rev-vdW-DF2 gives Rb2KRhCl6 [P-3m1] (remark: without LO-TO splitting) a highest zone-center phonon of 310 cm⁻¹.

DFT (PBEsol) predicts that hexagonal RbAlPH [P63mc] (remark: without LO-TO splitting) has a highest zone-center phonon of 1658 cm⁻¹.

rigid-ion Morse (force field) gives trigonal Sr2CaO3 [P-3m1] (remark: without LO-TO splitting) a highest zone-center phonon of 506 cm⁻¹.

rVV10 predicts that rhombohedral SrMgBiI [R-3m] (remark: without LO-TO splitting) has a highest zone-center phonon of 230 cm⁻¹.

DFT (PBEsol) predicts that monoclinic LuHOSe [P21/m] (remark: without LO-TO splitting) has a highest zone-center phonon of 3441 cm⁻¹.

PET-OMAD-S (machine-learned potential) predicts that tetragonal LaAu2Ag2 [I4/mmm] (remark: without LO-TO splitting) has a highest zone-center phonon of 152 cm⁻¹.

SevenNet-l3i5 (machine-learned potential) predicts that tetragonal ScTiAg4 [P4/mmm] (remark: without LO-TO splitting) has a highest zone-center phonon of 186 cm⁻¹.

DFT (PBEsol) predicts that Sr2BiF2 [I4/mmm] (remark: without LO-TO splitting) has a highest zone-center phonon of 301 cm⁻¹.

DFT (PBEsol) gives rhombohedral Tl2MnGeCl6 [R-3] (remark: not the ground state; without LO-TO splitting) a highest zone-center phonon of 268 cm⁻¹.

PET-OMat-S (machine-learned potential) predicts that monoclinic FeCo3Pt [P21/m] (remark: without LO-TO splitting) has a highest zone-center phonon of 245 cm⁻¹.

PET-MAD-S 1.6+D3(BJ) (machine-learned potential) gives tetragonal SrBiSe2F [P4/nmm] (remark: without LO-TO splitting) a highest zone-center phonon of 322 cm⁻¹.

PET-OMat-S (machine-learned potential) predicts that tetragonal ordered Cd0.8Hg0.2Se [I-4m2] (remark: without LO-TO splitting) has a highest zone-center phonon of 182 cm⁻¹.

r2SCAN meta-GGA gives monoclinic BaTeSe2 [C2/c] (remark: without LO-TO splitting) a highest zone-center phonon of 220 cm⁻¹.

PET-OMat-S (machine-learned potential) gives ZrTiGe [I4/mmm] (remark: without LO-TO splitting) a highest zone-center phonon of 300 cm⁻¹.

PET-OMAD-S (machine-learned potential) predicts that tetragonal IrSn4 [P4/nbm] (remark: without LO-TO splitting) has a highest zone-center phonon of 158 cm⁻¹.

DFT (PBEsol) gives trigonal Ga2AlAs3 [P31m] (remark: without LO-TO splitting) a highest zone-center phonon of 353 cm⁻¹.

DFT (PBEsol) gives orthorhombic MgTiAu4 [Cmmm] (remark: without LO-TO splitting) a highest zone-center phonon of 267 cm⁻¹.

DFT (PBEsol) gives tetragonal MgLaPdSi2 [I-4m2] (remark: without LO-TO splitting) a highest zone-center phonon of 412 cm⁻¹.

DFT (PBEsol) predicts that orthorhombic Ta4Au [Fmmm] (remark: without LO-TO splitting) has a highest zone-center phonon of 162 cm⁻¹.

PET-MAD-S 1.6 (machine-learned potential) gives Rh7Al3 [C2/m] (remark: without LO-TO splitting) a highest zone-center phonon of 357 cm⁻¹.

DFT (PBEsol) gives BiGaO3 [Pnma] (remark: without LO-TO splitting) a highest zone-center phonon of 633 cm⁻¹.

MACE-MPA-0 (machine-learned potential) gives orthorhombic ordered Hf0.5Zr1.5N [Amm2] (remark: without LO-TO splitting) a highest zone-center phonon of 463 cm⁻¹.

PET-OMat-S (machine-learned potential) gives orthorhombic Sr3ZnIn [Cmcm] (remark: without LO-TO splitting) a highest zone-center phonon of 115 cm⁻¹.

DFT (PBEsol) predicts that rhombohedral MgSc2Se [R-3m] (remark: without LO-TO splitting) has a highest zone-center phonon of 278 cm⁻¹.